{"formula": "SrPtWO6", "sg": "P312", "case": "(11-20) surface, 7.9 Å film", "xc": "HSE06 hybrid DFT", "remark": "doubtful: a missing or small moment may come from starting with too little spin, or none", "VBM depth below vacuum [eV]": 6.82}
{"formula": "CuCoCaGe₂", "sg": "I4̄m2", "case": "neutral Ge_Co defect, 25-atom cell, μi = μi(pure element)", "xc": "BEEF-vdW", "remark": "doubtful: it includes the strain energy of another functional's geometry", "formation enthalpy [eV]": 0.71}
{"formula": "Co₂RhMo", "sg": "P3m1", "case": "(112̄0)-oriented surface, d_slab = 8.0 Å", "xc": "HSE06 hybrid DFT", "calculated band gap [eV]": 0.00}
{"formula": "perovskite GaYO₃", "case": "Se_O defect (4-fold site), substitution level 1/24", "xc": "optB86b-vdW", "remark": "doubtful: it includes the strain energy of another functional's geometry", "substitution energy E_sub [eV]": 6.09}
{"formula": "8H-SiC", "sg": "P63mc", "case": "Nb substituting for Si (site 2 of 4), 12.5% Nb", "measured": "undoped SiC (8H, P63mc): band gap 2.86 eV (indirect, exciton gap)", "xc": "HSE06 hybrid DFT", "calculated largest Eg near the Fermi energy [eV]": 0.446, "calculated energy gap between occupied and unoccupied states [eV]": 0.000}
{"formula": "kesterite-type SnZnCu₂S₄", "xc": "r2SCANh", "calculated largest Eg near the Fermi energy [eV]": 1.138, "calculated energy gap between occupied and unoccupied states [eV]": 1.138}
{"formula": "TiCoP", "sg": "Pnma", "case": "(001) surface, 13.5 Å film", "xc": "OFR2", "D(E) averaged from about 0.2 eV below to about 0.2 eV above EF [states/eV per atom]": 0.672}
{"formula": "Ga₂In₃P₂As₃", "sg": "Cm", "case": "(010)-oriented surface, d_slab = 6.2 Å", "xc": "HSE06 hybrid DFT", "VBM depth below vacuum [eV]": 5.47}
{"formula": "TlGdS₂", "sg": "R3̄m", "case": "neutral Tlᵢ defect, 28 atoms/cell", "xc": "GGA-PBEsol", "maximum atomic displacement in the host lattice [Å]": 0.644}
{"formula": "Ga₂Pd₂ScLa", "sg": "P3̄m1", "xc": "GGA-PBEsol", "bulk modulus B0 [GPa]": 95}
{"formula": "FeRbO₆I", "sg": "P312", "case": "neutral Iᵢ defect, 27 atoms/cell", "xc": "HSE06 hybrid DFT", "remark": "doubtful: the moment doesn't fit the electron count, so bands are partly filled on this k-mesh", "calculated largest Eg near the Fermi energy [eV]": 0.953, "calculated energy gap between occupied and unoccupied states [eV]": 0.000, "total spin moment per cell [μB]": 6, "max. atomic spin moment ms [μB]": 1.891}
{"formula": "Ni₂Pt₄Co₃", "sg": "C2/m", "xc": "EAM (force field)", "bulk modulus B0 [GPa]": 217}
{"formula": "CaBaC₂O₆", "sg": "P2₁/m", "case": "P_O defect (site 4 of 4), substitution level 1/24", "xc": "GGA-PBEsol", "remark": "doubtful: the cell isn't fully relaxed", "total spin moment per cell [μB]": 1, "max. atomic spin moment ms [μB]": 0.221}
{"formula": "TiCuAgF8", "sg": "P3m1", "xc": "DFT-LDA", "net spin moment [μ_B/atom]": 0.02}
{"formula": "TiCdTeO₆", "sg": "P312", "case": "neutral Oᵢ defect, 27-atom cell, μi = μi(pure element)", "xc": "GGA-PBEsol", "formation enthalpy [eV]": 1.63}
{"formula": "Au₃NiCoFe", "sg": "Pm", "xc": "GGA-PBEsol", "net spin moment [μ_B/atom]": 0.85}
{"formula": "delta-Ni₂Al₃", "case": "Li_Al defect (6-fold site), substitution level 1/18", "xc": "HSE06 hybrid DFT", "D(E) averaged from about 0.4 eV below to about 0.4 eV above EF [states/eV per atom]": 0.238}
{"formula": "CdK₂SbH", "sg": "P2₁/m", "case": "(100)-oriented surface, d_slab = 21.2 Å", "xc": "HSE06 hybrid DFT", "film thickness (nucleus to nucleus) [Å]": 19.68, "shortest interatomic distance d_min [Å]": 1.907}
{"formula": "CuYCaTe₃", "sg": "P2₁/m", "case": "(010)-oriented surface, d_slab = 6.3 Å", "xc": "HSE12s", "VBM depth below vacuum [eV]": 4.60}
{"formula": "TiZrCSe", "sg": "P6₃mc", "xc": "HSE06 hybrid DFT", "D(E) averaged from about 0.4 eV below to about 0.4 eV above EF [states/eV per atom]": 0.214}
{"formula": "LiCaAs", "sg": "Pnma", "case": "(001) surface, 15.7 Å film", "xc": "HSE06 hybrid DFT", "electron affinity (EA) [eV]": 1.60}
{"formula": "Ir₃CoTi₂", "sg": "R3̄m", "xc": "MACE-MPA-0 (machine-learned potential)", "bulk modulus B0 [GPa]": 230}
{"formula": "ZrTi3PdAu", "sg": "I4/mmm", "xc": "r2SCAN meta-GGA", "bulk modulus B0 [GPa]": 137}
{"formula": "Al₁₁MgN₈As₄", "sg": "P3m1", "case": "dopants on mutually distant sites", "xc": "PBEsol+D3(BJ)", "remark": "doubtful: it includes the strain energy of another functional's geometry", "pair interaction energy (negative = attractive) [eV]": -0.211}
{"formula": "Ti₂NbTe₂Se₄", "sg": "C2/m", "xc": "rVV10", "D(E) averaged from about 0.4 eV below to about 0.4 eV above EF [states/eV per atom]": 0.567, "excess enthalpy over a mechanical mixture of C2/m NbTi₂Te₆ and C2/m NbTi₂Se₆ [meV atom⁻¹]": 1.924}
{"formula": "WTa₃S₆Se₂", "sg": "Imm2", "xc": "OFR2", "D(E) averaged from about 0.4 eV below to about 0.4 eV above EF [states/eV per atom]": 0.513}
{"formula": "TiNaCsO₃", "sg": "Cmcm", "xc": "DFT-LDA", "calculated largest Eg near the Fermi energy [eV]": 3.413, "calculated energy gap between occupied and unoccupied states [eV]": 3.413}
{"formula": "InHg₂RbTe₄", "sg": "I222", "case": "(010)-oriented surface, d_slab = 13.2 Å", "xc": "GGA-PBEsol", "electron affinity (EA) [eV]": 3.85}
{"formula": "IrFeB", "sg": "Fdd2", "case": "(010)-oriented surface, d_slab = 9.7 Å", "xc": "GGA-PBEsol", "specific surface energy [J/m^2]": 2.23}
{"formula": "NiAs-type SnAu", "case": "Ti_Sn defect, substitution level 1/16", "xc": "r2SCAN meta-GGA", "a-axis length [Å]": 4.336, "lattice parameter c [Å]": 5.603, "mean dopant–neighbour distance over the 6 closest atoms [Å]": 2.799, "relative change in mean atomic volume [%]": -1.010}
{"formula": "Mg₂Ba₂AsPH₂", "sg": "P31m", "xc": "GLLB-SC", "CBM effective mass [m0]": 0.42}
{"formula": "CoZr₃Ge₂", "sg": "Pnma", "case": "(001)-oriented surface, d_slab = 10.4 Å", "xc": "r2SCAN meta-GGA", "E_vac − EF [eV]": 4.06}